Computed values

Within r2SCAN meta-GGA, the (02-21) surface of Pb3Sb4O9 in R3 is found to have a surface energy per unit area of 0.33 J/m^2.
the KSrBi(101) surface in Pnma, no. 62 was studied in r2SCAN+rVV10, where its surface energy per unit area equals 0.46 J/m^2.
Within r2SCAN+rVV10, the Na₂Li₂Ca₈BiSb₃O₄(112) surface in Pmmm, no. 47 (remark: may be polar) is found to have a surface energy per unit area of 1.11 J/m^2.
the Be₃TeSe₂(100) surface in Cmc2₁, no. 36 was studied in r2SCAN+rVV10, where its surface energy per unit area equals 0.58 J/m^2.
Within r2SCAN meta-GGA, the La₇Pt₃(101̄2) surface in P6₃mc, no. 186 is found to have a surface energy per unit area of 0.86 J/m^2.
Within r2SCAN meta-GGA, the Fe₃Ge(211) surface in Pm3̄m, no. 221 is found to have a surface energy per unit area of 1.99 J/m^2.
The (010) surface of Ta6O in Fddd was studied in r2SCAN meta-GGA, where its surface energy per unit area equals 2.30 J/m^2.
Within r2SCAN meta-GGA, the (100) surface of VS3 in Pnnm is found to have a surface energy per unit area of 0.51 J/m^2.